With MACE-MPA-0+D3(BJ) (machine-learned potential), we obtain for Ir4Sb4Te3S (#146) a polycrystalline shear modulus in the Voigt-Reuss-Hill approximation of 78.86 GPa, a Hill Young's modulus EH of 201.1 GPa, a Γ-point frequency of the computational cell's topmost phonon branch of 285.8 cm⁻¹, a mixing energy relative to IrSbTe and IrSbS in the P213 structure of 38.36 meV/atom, a polycrystalline Poisson's ratio ν (Hill average) of 0.275 and a longitudinal sound velocity vl (polycrystalline) of 4.821 km s⁻¹.

Calculations on the Zr-Ta-Ni compound ZrTaNi4 (#216) with BEEF-vdW yield an E_f of -0.3 eV atom⁻¹.

With DFT (r2SCAN), we obtain for the (0001) surface of TaCo3 (P63/mmc) (4.1 Å film) a surface energy per unit area of 2.5 J/m2.

With rVV10, we obtain for a (010) surface slab of HfAuN (hafnium gold nitride) (film thickness ~10 Å, plane indexed on the ordered lattice, Hg replacing the outermost Au atoms) an electron work function of 4.1 eV.

With DFT-PBEsol, we obtain for a (001)-oriented surface of LiUN2 (lithium uranium nitride) (#141) (11.0 Å thick layer) an avg. NN distance rNN of 2.171 Å, an extent of the slab's atomic coordinates along the surface normal of 8.124 Å and a smallest interatomic separation of 2.162 Å.

Calculations on Al substituting for Sn (site 2 of 2) in ScRu4Sn3 (I4/mmm) (1 in 12) with DFT (LDA) yield a DOS within ~0.4 eV of EF of 0.407 states/eV per atom.

Calculations on neutral V_{Si} (5-fold site) in BaPtSi3 (barium platinum silicide) (#107) (25-atom supercell, referenced to the pure elements) with DFT (r2SCAN) yield a ΔEf of 0.9 eV.

With rVV10, we obtain for an ultrathin sheet of SnPt2O6 (tin platinum oxide) (#12) (layer count 1) a cleavage energy Ecl of 0.5 J/m2.

Calculations on a (110)-oriented surface of La-Au-Zn compound La3AuZn2 (#123) (5.3 Å thick layer) with DFT (r2SCAN) yield an electron work function of 2.8 eV.

With MVS, we obtain for the V-Pd compound VPd3 (#194) a DOS within ~0.2 eV of EF of 0.849 states/eV per atom, a spin polarization near the Fermi level of 62.55 % and a maximum spin magnetic moment on a single atom of 1.425 Bohr magnetons.

Calculations on ZnCd5Se3TeS2 (Pm) with DFT-PBEsol yield an atomic volume of 27 A^3/atom.

With HSE03, we obtain for a (010)-oriented surface of Sc5HfN6 (scandium hafnium nitride) (#12) (9.5 Å thick layer) an electron work function of 2.2 eV.

Calculations on a (110)-oriented surface of Fe-Rh-Zn compound Fe4Rh5Zn (#123) (8.4 Å thick layer) with hybrid DFT (HSE06) yield an electron work function of 4.6 eV.

With DFT (r2SCAN), we obtain for neutral Al_{Ga} (site 1 of 2) in InGa6AlN8 (indium gallium aluminum nitride) (#115) (supercell of 32 atoms) an avg. 1NN radial relaxation around the defect (+ outward, − inward) of -0.055 Å and a max. displacement of host atoms of 0.057 Å.

With hybrid DFT (HSE06), we obtain for a (110)-oriented surface of C49 TiSi2 (#63) (10.2 Å thick layer) a calculated energy gap of 0.0 eV. As measured, bulk TiSi2 (C49, Cmcm) has a band gap of 0 eV (metallic, no gap).

With vdW-DF2, we obtain for Cu_{Ru} in YRu4P2 (yttrium ruthenium phosphide) (#136) (site fraction 1/16) a DOS within ~0.4 eV of EF of 0.762 states/eV per atom.